PdAl₂ in Fm3̄m, no. 225
functional: r²SCAN
position of the reflectivity dip: 420 nm
dip reflectance: 15 %

ZrTa₄Ru₅ in P4/mmm, no. 123
functional: r²SCAN
minimum tantalum–ruthenium bond distance d_min: 2.64 Å
minimum zirconium–ruthenium bond distance d_min: 2.95 Å

ZnMnGe₂O₆ in C2/c, no. 15
functional: r2SCAN+U
K/μ: 2.09
longitudinal acoustic velocity: 5.27 km s⁻¹
shear sound velocity: 2.84 km s⁻¹
average sound velocity: 3.17 km s⁻¹
characteristic Debye temperature Θ: 409 K
minimal lattice thermal conductivity (k_min): 1.1 W/m-K

yttrium palladium bismuthide (YPdBi) in P6₃mc, no. 186
functional: r²SCAN
resistivity × MFP, worst axis: 297 ×10⁻¹⁶ Ω m²

CuPdGaO₄ in Imma, no. 74
functional: r2SCAN+U
E_f: -1.19 eV/atom

AmHg₂Cd in Fm3̄m, no. 225
functional: r²SCAN
N(EF) including spin-orbit coupling: 0.62 per eV per atom

Ca₂Pt₄Zn₅ in Fmmm, no. 69
functional: r²SCAN
resistivity × MFP, worst axis: 62.0 ×10⁻¹⁶ Ω m²

LaNi₄Ga₈ in I4/mmm, no. 139
functional: r²SCAN
Re(ε) at 633 nm: 1.1
imaginary part of the dielectric function at 633 nm: 21

Ca8PdSn2 in C2/m
functional: r²SCAN
calculated band gap: 0.00 eV

CuNiO₂ in P6₃/mmc, no. 194
functional: HSE06
magnitude of the largest Ni magnetic moment within atomic spheres: 1.37 μB
magnitude of the largest Cu magnetic moment within atomic spheres: 0.29 μB

Y₆Pd₂In in Immm, no. 71
functional: r²SCAN
resistivity × MFP, worst axis: 52.6 ×10⁻¹⁶ Ω m²

ScTa₂Ru in Immm, no. 71
functional: r²SCAN
mean Bader effective charge QB of Sc: 1.46 e
mean Bader effective charge QB of Ta: 0.08 e
mean Bader effective charge QB of Ru: -1.62 e

HfNbMo₄ in F4̄3m, no. 216
functional: r²SCAN
reflectivity (450 nm): 64 %
reflectivity (550 nm): 64 %
reflectivity (633 nm): 63 %
reflectivity (650 nm): 63 %

Ba2ScIrO6 in Fm-3m
functional: r²SCAN
N(EF) including spin-orbit coupling: 0.26 per eV per atom

sodium orthoniobate (Na₃NbO₄) in P2/c, no. 13
functional: r²SCAN
me*: 4.70 m0

Ba4Pd in I4/mmm
functional: r2SCAN+rVV10
visible transmittance T_vis at a film thickness of 10 nm: 49 %
hyperbolic spectral bandwidth Δ(ħω): 0.00 eV
average interband contribution to Im(ε) in the 800–2500 nm range: 25

U3Tl2Po6 in C2/m
functional: r2SCAN+rVV10
E_f: -0.59 eV/atom

SrMg10Zn2 in Fmmm
functional: r²SCAN
DOS at EF: 0.37 per eV per atom

NiRu₄Ir₄ in I4/mmm, no. 139
functional: r²SCAN
atomic volume: 13.6 Å3/atom

K₃Te₂S in P6̄2m, no. 189
functional: r2SCAN+rVV10
mean K Bader volume: 23.6 Å^3
mean Te Bader volume: 54.7 Å^3
mean S Bader volume: 39.0 Å^3

CoRh₆Ir₅ in Immm, no. 71
functional: r²SCAN
3d orbital population per Co atom (occupied states): 7.6
DOS-weighted average of E − EF over occupied Co 3d states: -2.79 eV
4d orbital population per Rh atom (occupied states): 8.2
DOS-weighted average of E − EF over occupied Rh 4d states: -3.35 eV
5d orbital population per Ir atom (occupied states): 7.8
DOS-weighted average of E − EF over occupied Ir 5d states: -3.71 eV

YbMgPd in Pnma, no. 62
functional: r²SCAN
imaginary part of the interband dielectric function at 0.5 eV: 112
imaginary part of the interband dielectric function at 0.75 eV: 59
imaginary part of the interband dielectric function at 1 eV: 38
imaginary part of the interband dielectric function at 1.25 eV: 31
imaginary part of the interband dielectric function at 1.5 eV: 25
imaginary part of the interband dielectric function at 2 eV: 15

Co₂Be in I4/mmm, no. 139
functional: r²SCAN
net magnetization: 1.14 T
spin polarization P at the Fermi energy: -35 %

Cs₂NbBr₆ in Fm3̄m, no. 225
functional: r2SCAN+rVV10
minimum niobium–bromine bond distance d_min: 2.58 Å
minimum cesium–bromine bond distance d_min: 3.78 Å

NiCrSe2 in P21/c
functional: r2SCAN+rVV10
minimum nickel–selenium bond distance d_min: 2.32 Å
minimum chromium–selenium bond distance d_min: 2.50 Å

ZnPuO4 in Pnc2
functional: r2SCAN+U
minimum plutonium–oxygen bond distance d_min: 1.85 Å
minimum zinc–oxygen bond distance d_min: 1.95 Å

Zr₃Pd₂PtZn₃ in P6̄2m, no. 189
functional: r²SCAN
Zr-4d N(EF) per eV per Zr atom: 1.01
Pd-4d N(EF) per eV per Pd atom: 0.14
Pt-5d N(EF) per eV per Pt atom: 0.17
Zn-3d N(EF) per eV per Zn atom: 0.010

α-silver antimony sulfide in C2/c, no. 15
functional: r²SCAN
energy separation ΔE to the next valence band: 0.09 eV

Nb4Rh5Ga in Pmmm
functional: r²SCAN
CIE L*: 82
CIELAB a*: 0.00
b* coordinate in CIELAB colour space: 2
colour coordinate C* (CIELAB): 2

CaCeAg₂Cl₈ in P2/m, no. 10
functional: r2SCAN+rVV10
hole effective mass along the b axis: 1.1 m0
hole effective mass at 11° from [101]: 12 m0

C₈H₁₂Cl₂O₄ in P2₁/c, no. 14
functional: r2SCAN+rVV10 shifted to the HSE06 gap
n(589 nm) at 36° from c: 1.56
b-axis refractive index at 589 nm: 1.58
index of refraction at 47° to the a-axis for a wavelength of 589 nm: 1.67

NaVTeO₅ in P2₁/c, no. 14
functional: r²SCAN
me*: 3.90 m0